Calculated properties

| compound | space group | case | method | calculated band-gap energy [eV] |
|---|---|---|---|---|
| rhombohedral AlW3Nb3Ti | R3 | +1.5% uniaxial strain along [11-20], other dimensions held | HSE06 | 0.00 |